Formula & Theory & Remark & Result \\
\hline
a-Fe–B–P (57 at.% Fe, 24 at.% B and 19 at.% P) & r2SCAN meta-GGA & a learned potential made the glass & density 6.523 g/cm³; mean coordination 10.8; mean bond length 2.391 Å; formation energy -0.0612 eV/atom \\
a-Ge–As–Se (5 at.% Ge, 28 at.% As and 67 at.% Se) & r2SCAN meta-GGA & a learned potential made the glass & static dielectric constant 10.6 \\
a-ZnSnInSiO$_{x}$ (Zn:Sn:In:Si = 35:30:20:15) & r²SCAN+rVV10 & a learned potential made the glass & density 5.657 g/cm³; Young's modulus 103 GPa; mean coordination of the cations 5.01; mean bond length 2.012 Å; formation energy -1.91 eV/atom \\
amorphous Si83La17 oxide & a learned potential & - & density 2.897 g/cm³; number density 65.56 atoms/nm³; mean coordination of the cations 4.427 \\
a-Si-B-O-N (cation ratio Si:B = 88:12, N/(N+O) = 0.42) & r²SCAN with HSE06's shift & a learned potential made the glass & calculated Tauc gap 5.18 eV; refractive index at 633 nm 1.672 \\
a-La-Hf-O-N (cation ratio La:Hf = 68:32, N/(N+O) = 0.23) & r²SCAN with HSE06's shift & a learned potential made the glass & calculated Tauc gap 3.50 eV; refractive index at 633 nm 2.232 \\
amorphous Si60P30Al10 oxide & r²SCAN+rVV10 & a learned potential made the glass & density 2.311 g/cm³; Young's modulus 58.0 GPa; mean coordination of the cations 4.03; mean bond length 1.610 Å; formation energy -2.77 eV/atom \\
a-Zr-Si-O-N (cation ratio Zr:Si = 57:43, N/(N+O) = 0.4) & r²SCAN+rVV10 & a learned potential made the glass & density 4.445 g/cm³; Young's modulus 141 GPa; mean coordination of the cations 5.16; mean bond length 2.011 Å; formation energy -2.52 eV/atom \\
amorphous tantalum barium niobium oxide (Ba/(Ta+Ba+Nb) = 0.06, Nb/(Ta+Ba+Nb) = 0.05) & r²SCAN+rVV10 & a learned potential made the glass & density 7.290 g/cm³; Young's modulus 86.1 GPa; mean coordination of the cations 5.91; mean bond length 2.050 Å; formation energy -3.04 eV/atom \\
a-SnGeWO$_{x}$ (Sn:Ge:W = 59:30:11) & r²SCAN+rVV10 & a learned potential made the glass & density 5.769 g/cm³; Young's modulus 83.8 GPa; mean coordination of the cations 5.26; mean bond length 1.968 Å; formation energy -1.76 eV/atom \\
amorphous Nb17W12Te71 oxide & r²SCAN+rVV10 & a learned potential made the glass & density 5.657 g/cm³; Young's modulus 53.8 GPa; mean coordination of the cations 4.52; mean bond length 1.952 Å; formation energy -1.60 eV/atom \\
a-Ge–As–Te–Se (21 at.% Ge, 24 at.% As, 30 at.% Te and 25 at.% Se) & r2SCAN meta-GGA & a learned potential made the glass & static dielectric constant 17.4 \\
a-ZrAlSiTaO$_{x}$ (Zr:Al:Si:Ta = 51:25:12:12) & r²SCAN+rVV10 & a learned potential made the glass & density 5.013 g/cm³; Young's modulus 121 GPa; mean coordination of the cations 5.59; mean bond length 2.002 Å; formation energy -3.38 eV/atom \\
a-As–Te–Se (7 at.% As, 73 at.% Te and 20 at.% Se) & r²SCAN+rVV10 & a learned potential made the glass & density 5.471 g/cm³; Young's modulus 18.6 GPa; mean coordination 2.29; mean bond length 2.731 Å; formation energy 0.106 eV/atom \\
amorphous Si50B39Ba11 oxide & r²SCAN+rVV10 & a learned potential made the glass & density 2.628 g/cm³; Young's modulus 45.7 GPa; mean coordination of the cations 4.05; mean bond length 1.809 Å; formation energy -2.86 eV/atom \\
a-HfZnSnGaO$_{x}$ (Hf:Zn:Sn:Ga = 30:27:25:18) & r²SCAN+rVV10 & a learned potential made the glass & density 7.143 g/cm³; Young's modulus 128 GPa; mean coordination of the cations 5.40; mean bond length 2.036 Å; formation energy -2.42 eV/atom \\
Fe–Si–B metallic glass (80 at.% Fe, 8 at.% Si and 12 at.% B) & r2SCAN meta-GGA & a learned potential made the glass & density 7.202 g/cm³; mean coordination 12.3; mean bond length 2.513 Å; formation energy 0.000632 eV/atom \\
amorphous Zn65Sn15Al13Si7 oxide & r²SCAN+rVV10 & a learned potential made the glass & density 5.258 g/cm³; Young's modulus 102 GPa; mean coordination of the cations 4.53; mean bond length 1.956 Å; formation energy -1.97 eV/atom \\
a-SiBaBO$_{x}$ (Si:Ba:B = 38:35:27) & r²SCAN with HSE06's shift & a learned potential made the glass & calculated Tauc gap 6.28 eV; refractive index at 633 nm 1.644 \\
amorphous Ti63Hf26Al11 oxide & r²SCAN with HSE06's shift & a learned potential made the glass & calculated Tauc gap 4.13 eV; refractive index at 633 nm 2.244 \\
a-HfZrSiTaO$_{x}$ (Hf:Zr:Si:Ta = 51:25:12:12) & r²SCAN+rVV10 & a learned potential made the glass & density 7.501 g/cm³; Young's modulus 128 GPa; mean coordination of the cations 6.05; mean bond length 2.064 Å; formation energy -3.51 eV/atom \\
a-Si$_{0.891}$C$_{0.109}$:H (36 at.% H, density 1.835 g/cm³) & r²SCAN+rVV10 & a learned potential made the glass & Young's modulus 58.9 GPa; mean coordination 3.96; mean bond length 2.335 Å; formation energy 0.114 eV/atom; pressure -0.10 GPa \\
amorphous germanium tellurium oxide (Ge$_{0.1}$Te$_{0.9}$O$_{2}$) & r²SCAN with HSE06's shift & a learned potential made the glass & calculated Tauc gap 3.50 eV; refractive index at 633 nm 2.173 \\
a-Si–As–Se (39 at.% Si, 15 at.% As and 46 at.% Se) & r²SCAN+rVV10 & a learned potential made the glass & density 3.500 g/cm³; Young's modulus 27.6 GPa; mean coordination 2.93; mean bond length 2.338 Å; formation energy -0.223 eV/atom \\